First-principles data

PBE+D4 run on HgIn in R-3m, -2.25% biaxial strain in the (0001) plane, other dimensions held finished: density of electronic states g(E) within roughly 0.2 eV on either side of the Fermi level = 0.424 states/eV per atom, mean carrier speed at the Fermi energy = 12.40 10⁵ m/s
LDA run on ScBP2 in P-3m1, uniaxial [0001] strain of -0.75% finished: density of electronic states g(E) within roughly 0.2 eV on either side of the Fermi level = 0.464 states/eV per atom
PBE+D3(BJ) run on AuAg2Sn3 intermetallic in Fmm2, -3% strain along [100], no Poisson relaxation finished: density of electronic states g(E) within roughly 0.2 eV on either side of the Fermi level = 0.339 states/eV per atom, strain energy per atom = 8.324 meV atom⁻¹, axial stress under uniaxial loading (tensile positive) = -4.282 GPa
PBEsol run on molybdenum manganese oxide MoMnO4 in Cmmm, external pressure of 5 GPa finished: density of electronic states g(E) within roughly 0.2 eV on either side of the Fermi level = 0.509 states/eV per atom, DOS spin polarization near EF = -41.27 %, highest spin moment of any atom = 2.302 Bohr magnetons